Computed values

When Sr2NiCuP2 (strontium nickel copper phosphide) (space group No. 187) is calculated with r2SCAN, the stiffness coefficient c11 is 163 GPa, the stiffness coefficient c12 is 57.8 GPa, the stiffness coefficient c13 is 38.0 GPa, the stiffness coefficient c33 is 124 GPa and the stiffness coefficient c44 is 42.4 GPa.
When ZnMn2CrO6 (space group P1) is calculated with r2SCAN+U, the stiffness coefficient c44 is 54.4 GPa, the stiffness coefficient c55 is 64.6 GPa, the stiffness coefficient c66 is 95.5 GPa, the stiffness coefficient c14 is -6.4 GPa, the stiffness coefficient c15 is 9.2 GPa and the stiffness coefficient c16 is 11.9 GPa.
When decane (space group No. 2) is calculated with r2SCAN+rVV10, the stiffness coefficient c24 is 1.1 GPa, the stiffness coefficient c25 is 0.6 GPa, the stiffness coefficient c26 is -0.8 GPa, the stiffness coefficient c34 is -5.6 GPa, the stiffness coefficient c35 is 4.1 GPa and the stiffness coefficient c36 is -0.8 GPa.
When Ca2Au2Bi (space group Cmmm) is calculated with r2SCAN+rVV10, the stiffness coefficient c44 is 14.3 GPa, the stiffness coefficient c55 is 23.0 GPa and the stiffness coefficient c66 is 21.3 GPa.
When C2H12F6N2O6P2U2 (space group No. 2) is calculated with r2SCAN+rVV10, the stiffness coefficient c45 is -1.5 GPa, the stiffness coefficient c46 is -1.4 GPa and the stiffness coefficient c56 is -6.1 GPa.
When Sc5Ru6Si (space group Immm) is calculated with r2SCAN, the stiffness coefficient c44 is 55.3 GPa, the stiffness coefficient c55 is 95.4 GPa and the stiffness coefficient c66 is 52.6 GPa.
We ran r2SCAN on the Sr-Mg-Ga compound Sr3Mg3Ga8 (space group No. 71) and found that its stiffness coefficient c44 is 40.5 GPa, its stiffness coefficient c55 is 35.7 GPa and its stiffness coefficient c66 is 57.6 GPa.
When the La-Pt-Sn compound La6PtSn2 (space group No. 189) is calculated with r2SCAN, the stiffness coefficient c11 is 73.2 GPa, the stiffness coefficient c12 is 36.8 GPa, the stiffness coefficient c13 is 37.0 GPa, the stiffness coefficient c33 is 69.3 GPa and the stiffness coefficient c44 is 23.3 GPa.
When the Cr-Mn-Ni compound CrMnNi2 (space group No. 139) is calculated with r2SCAN, the stiffness coefficient c11 is 227 GPa, the stiffness coefficient c12 is 109 GPa, the stiffness coefficient c13 is 123 GPa, the stiffness coefficient c33 is 280 GPa, the stiffness coefficient c44 is 146 GPa and the stiffness coefficient c66 is 130 GPa.
When yttrium oxide hydroxide nitrate (space group No. 4) is calculated with r2SCAN, the stiffness coefficient c46 is 2.1 GPa.
We ran r2SCAN+rVV10 on K3SiSe3 (space group No. 12) and found that its stiffness coefficient c11 is 45.7 GPa, its stiffness coefficient c12 is 11.0 GPa, its stiffness coefficient c13 is 15.6 GPa, its stiffness coefficient c22 is 36.0 GPa, its stiffness coefficient c23 is 14.5 GPa and its stiffness coefficient c33 is 42.3 GPa.
We ran r2SCAN+rVV10 on CaYAgTe2Se (space group No. 63) and found that its stiffness coefficient c44 is 15.2 GPa, its stiffness coefficient c55 is 21.2 GPa and its stiffness coefficient c66 is 33.0 GPa.